amorphous InGaZnO₄, In atom (bonded to 6 O; 3.65 Å from the defect) at an O vacancy (charge 0; the missing O was bonded to 1 In, 2 Ga and 1 Zn; nearest metals Ga at 1.5 Å, Ga at 1.7 Å, Zn at 2.2 Å, In at 2.4 Å and Ga at 3.5 Å)
functional: HSE06 on r²SCAN geometries
remark: such values missed their lab check, which had only other elements; a learned potential made the glass
¹¹⁵In NMR quadrupolar coupling parameter C_Q: 175 MHz